r2SCAN meta-GGA predicts that W substituting for Ta (10-fold site) in Ta2RuSi2 (space group C2/m) (1 in 12) has a unit-cell parameter a of 9.813 Å, a unit-cell parameter b of 3.819 Å, a lattice constant c of 9.045 Å, a mean dopant–neighbour distance over the 10 closest atoms of 2.755 Å and a relative change in volume per atom of -0.512 %.

PET-OMAD-S+D3(BJ) (machine-learned potential) predicts that BaSrMgH<sub>6</sub> (space group P3m1, no. 156) has an isotropic aggregate V<sub>S</sub> of 3.104 km/s and a Debye temperature (elastic) of 443.5 K.

MACE-MPA-0 (machine-learned potential) predicts that BaIrSbO<sub>6</sub> (space group P312, no. 149) has a bulk modulus B of 82 GPa.

r2SCAN meta-GGA predicts that the (11-20) surface of ZnHfN<sub>2</sub> (space group R-3m, no. 166) (thickness t = 8.3 Å) has an electron affinity of 2.7 eV.

HSE06 hybrid DFT predicts that the neutral lanthanum self-interstitial (La<sub>i</sub>) in La<sub>2</sub>Pt<sub>3</sub>AuSi<sub>4</sub> (space group P-4m2, no. 115) (30 atoms per supercell) has a near-Fermi-level density of states (DOS, window half-width ≈ 0.4 eV) of 0.274 states/eV per atom.

PET-MAD-S 1.6 (machine-learned potential) gives PdAgSn4 (space group P4/mmm) a ΔE<sub>f</sub> of -0.1 eV per atom.

GGA-PBEsol gives a neutral tantalum vacancy defect (Vac<sub>Ta</sub>) (site 1 of 2) in Ta<sub>2</sub>MoAlN<sub>2</sub> (space group P4/nmm, no. 129) (48 atoms per supercell) a near-Fermi-level density of states (DOS, window half-width ≈ 0.4 eV) of 0.328 states/eV per atom.

r²SCAN+rVV10 gives the (0001) surface of Pd<sub>3</sub>Te<sub>2</sub> (space group R32, no. 155) (thickness t = 7.9 Å) a near-Fermi-level density of states (DOS, window half-width ≈ 0.2 eV) of 0.891 states/eV per atom.

SOGGA gives a (110)-oriented slab of La<sub>5</sub>AgZn<sub>4</sub> (around 8 angstroms thick, outermost silver swapped out for copper) a near-Fermi-level density of states (DOS, window half-width ≈ 0.2 eV) of 0.968 states/eV per atom.

r2SCAN meta-GGA gives neutral hydrogen in an interstitial position (H<sub>i</sub>) in Ba<sub>2</sub>TaRuO<sub>6</sub> (space group P4/mmm, no. 123) (30 atoms per supercell) a largest displacement magnitude among host-lattice atoms of 0.182 Å.

GGA-PBEsol gives ordered SrTe<sub>0.5</sub>S<sub>0.5</sub> (space group P4/mmm, no. 123) a mass density of 4.380 g/cm3, a nearest-neighbor distance averaged over all atoms of 3.165 Å, an average distance from Te to its 6 nearest neighbors of 3.166 Å and an average distance from S to its 6 nearest neighbors of 3.166 Å.

HISS predicts that the (11-20) surface of ordered AlP<sub>0.2</sub>Sb<sub>0.8</sub> (space group R3m, no. 160) (thickness t = 8.5 Å) has a calculated minimum vertical band gap of 1.973 eV.